{"compound": "W", "space_group": "#223", "system": "O_i, 1 bar O2 atmosphere, in the absence of compound formation", "method": "PBEsol on rescaled r2SCAN geometries", "remark": "the same calculation in r2SCAN missed its lab check on heats of solution; beyond the dilute limit, so only a formal value", "log10 of the oxygen solubility (atoms per host atom) at 100 °C": 2.6, "log10 of the oxygen solubility (atoms per host atom) at 400 °C": -0.8}
{"compound": "Al3Nb", "space_group": "#139", "system": "O_i, 1 bar O2 atmosphere, in the absence of compound formation", "method": "r2SCAN+rVV10 on rescaled r2SCAN geometries", "remark": "not checked against measurements; beyond the dilute limit, so only a formal value", "log10 of the oxygen solubility (atoms per host atom) at 100 °C": 17.9, "log10 of the oxygen solubility (atoms per host atom) at 400 °C": 7.9, "log10 of the oxygen solubility (atoms per host atom) at 800 °C": 3.3}